KMnF$_{2}$Cl$_{2}$ (P4/mmm, no. 123) | PBEsol+U | net magnetic moment 0.67 μB per atom
NaDyS$_{2}$ (R$\bar{3}$m, no. 166), ε$_{biax}$ = +1% in the (11$\bar{2}$0) plane | GGA-PBEsol | net magnetic moment 1.25 μB per atom
K$_{2}$CoF$_{2}$Br$_{2}$ (C2/m, no. 12) | BEEF-vdW | net magnetic moment 0.43 μB per atom
PdMn$_{7}$ (Fm$\bar{3}$m, no. 225), ε$_{biax}$ = -1% in the (001) plane | r²SCAN (remark: doubtful: the cells may be in different spin or electronic states, so their differences needn't come from the stated change) | net magnetic moment 3.45 μB per atom
Ca$_{2}$MnI$_{6}$ (P$\bar{3}$1m, no. 162) | r2SCAN+rVV10 | net magnetic moment 0.56 μB per atom
TiV$_{2}$CN$_{2}$ (P3m1, no. 156) | GGA-PBEsol | net magnetic moment 0.10 μB per atom
Cr2Pt4NiPd (I4/mmm) | r2SCAN+rVV10 | net magnetic moment 0.91 μB per atom
Ta$_{2}$Ti$_{2}$CN$_{3}$ (P3m1, no. 156) | r²SCAN | net magnetic moment 0.21 μB per atom
MnZnSn (P4/nmm, no. 129), with the lattice vectors of MnZnGe | HISS | net magnetic moment 1.28 μB per atom
Cu$_{2}$NiSiO$_{4}$ (P2/m, no. 10), uniaxial strain ∥ [001]: +1.6% | LAK | net magnetic moment 0.25 μB per atom
BaNi$_{2}$Pb$_{2}$O$_{7}$ (I4/mmm, no. 139) | HSE (remark: not the ground state) | net magnetic moment 0.33 μB per atom
Nb$_{4}$Rh$_{4}$BiSb$_{3}$ (P$\bar{4}$3m, no. 215) | GGA-PBEsol | net magnetic moment 0.25 μB per atom
VAu (P4/nmm, no. 129), 16 GPa | HSE12s | net magnetic moment 0.74 μB per atom
paramontroseite vanadium dioxide (Pnma, no. 62), ε$_{biax}$ = -2% in the (001) plane | DFT-LDA | net magnetic moment 0.33 μB per atom
CrTiSi$_{3}$C$_{5}$ (P3m1, no. 156), +1% biaxial strain in (0001), no Poisson relaxation | r2SCANh | net magnetic moment 0.20 μB per atom
Gd2MnCo2 (Immm) | LDA+U | net magnetic moment 2.32 μB per atom
TaMoS3Te (P3m1), +1% biaxial strain in the (0001) plane | r2SCAN+D3(BJ) (remark: doubtful: two programs disagree under rVV10) | net magnetic moment 0.13 μB per atom
CrTi$_{2}$SiC$_{4}$ (P3m1, no. 156) | r2SCAN+SOC | net magnetic moment 0.25 μB per atom
CrMo$_{2}$Pd$_{6}$Zn$_{3}$ (Cmmm, no. 65) | r²SCAN (remark: not the ground state) | net magnetic moment 0.31 μB per atom
ZrVI$_{6}$ (P$\bar{3}$1m, no. 162), 8 GPa | r2SCAN+D3(BJ) (remark: not the ground state) | net magnetic moment 0.38 μB per atom
Y$_{3}$Fe$_{2}$Cd (P4/mmm, no. 123) | GGA-PBEsol | net magnetic moment 0.42 μB per atom
PtNi$_{3}$O$_{6}$ (R3, no. 146), ε$_{biax}$ = +2% in the (0001) plane | GGA-PBEsol | net magnetic moment 0.00 μB per atom
Sr2CrNbO6 (C2/m), +3% uniaxial strain along [010], other dimensions held | HSE (remark: not the ground state) | net magnetic moment 0.30 μB per atom
VMo$_{2}$S$_{5}$Se (P3m1, no. 156), with the lattice vectors of WMo$_{2}$S$_{5}$Se | vdW-DF2 | net magnetic moment 0.10 μB per atom